DFT results

According to r2SCAN+rVV10, La5PdSe4 (I4/mmm) has a 4p orbital population per Se atom (occupied states) of 4.4 and a barycentre of the filled part of the Se 4p band referenced to the Fermi energy of -4.37 eV.
At the r2SCAN+rVV10 level, AgH4MoNS4 (I-4) shows a 4d orbital population per Ag atom (occupied states) of 9.7, an occupied Ag 4d band centre relative to the VBM of -3.75 eV, a 4d orbital population per Mo atom (occupied states) of 4.5, an occupied Mo 4d band centre relative to the VBM of -3.30 eV, a 2p orbital population per N atom (occupied states) of 4.2 and an occupied N 2p band centre relative to the VBM of -9.21 eV.
At the r2SCAN level, Cu3ScTe3 (R-3) shows a 3d orbital population per Sc atom (occupied states) of 1.8, an occupied Sc 3d band centre relative to the VBM of -2.85 eV, a 3d orbital population per Cu atom (occupied states) of 9.8, an occupied Cu 3d band centre relative to the VBM of -2.83 eV, a 5s orbital population per Te atom (occupied states) of 1.8 and an occupied Te 5s band centre relative to the VBM of -12.15 eV.
At the r2SCAN level, CuSnZnZr (Pmmm) shows a 5s orbital population per Sn atom (occupied states) of 1.4, a barycentre of the filled part of the Sn 5s band referenced to the Fermi energy of -8.09 eV, a 5p orbital population per Sn atom (occupied states) of 3.2 and a barycentre of the filled part of the Sn 5p band referenced to the Fermi energy of -3.46 eV.
At the r2SCAN level, Sr3ZnGe3 (C2/m) shows a 3d orbital population per Zn atom (occupied states) of 10, a barycentre of the filled part of the Zn 3d band referenced to the Fermi energy of -7.82 eV, a 4s orbital population per Ge atom (occupied states) of 1.6, a barycentre of the filled part of the Ge 4s band referenced to the Fermi energy of -8.57 eV, a 4p orbital population per Ge atom (occupied states) of 3.7 and a barycentre of the filled part of the Ge 4p band referenced to the Fermi energy of -2.41 eV.
At the r2SCAN level, AcH6Pd2Rb (C2/c) shows a 4p orbital population per Rb atom (occupied states) of 6.0, an occupied Rb 4p band centre relative to the VBM of -11.49 eV, a 6d orbital population per Ac atom (occupied states) of 1.8, an occupied Ac 6d band centre relative to the VBM of -3.09 eV, a 5f orbital population per Ac atom (occupied states) of 0.4 and an occupied Ac 5f band centre relative to the VBM of -3.23 eV.
At the r2SCAN+U level, B4Ca3Mn3O15Y (Pm) shows a 4d orbital population per Y atom (occupied states) of 1.1, an occupied Y 4d band centre relative to the VBM of -4.31 eV, a 3d orbital population per Mn atom (occupied states) of 4.9, an occupied Mn 3d band centre relative to the VBM of -3.82 eV, a 2p orbital population per B atom (occupied states) of 1.0 and an occupied B 2p band centre relative to the VBM of -5.60 eV.
According to r2SCAN, CuNi2PdSc4 (R-3m) has a 3d orbital population per Sc atom (occupied states) of 1.9, a barycentre of the filled part of the Sc 3d band referenced to the Fermi energy of -2.18 eV, a 3d orbital population per Ni atom (occupied states) of 8.9, a barycentre of the filled part of the Ni 3d band referenced to the Fermi energy of -1.99 eV, a 4d orbital population per Pd atom (occupied states) of 9.3 and a barycentre of the filled part of the Pd 4d band referenced to the Fermi energy of -3.98 eV.